Crystal	System	Theory	Remark	Result
(2×1) Si(100) with H on every dimer atom, one each	etch step Cl2(g) → Cl (held as an anion, near the surface but with no covalent bond to it) + Cl (on a further Si and a further Si), with the surface's Si-Si parted (the first reaction of Cl2 near the Si-Si back bond of (*Si)2SiCl2; once the site has reacted with 1 HCl), 1.18 nm² supercell	r2SCAN+rVV10	not checked against measurements	reactant adsorption energy before reaction (negative means binding) -0.28 eV; reaction energy relative to the separated reactants -1.38 eV
amorphous SiO₂ surface with 1.4 free OH/nm²	etch step (*O)3SiF + HF(g) → (*O)2SiF2 + *OH (HF breaking the Si-O back bond, with a neighbouring group of the surface as the proton's relay), at the Si atom initially bonded to one F (1.58 Å) and three O (1.62, 1.64, 1.66 Å), 1.62 Å bond cleaved, 1.45 nm² surface cell	HSE06-D3(BJ)//r2SCAN+rVV10	not checked against measurements; one patch of a glass that a learned potential made; one site of one small amorphous model; the surface is metastable, as it has a lower form	E_ads of the reactant (negative if bound) -0.38 eV; product energy relative to the separated reactants -1.14 eV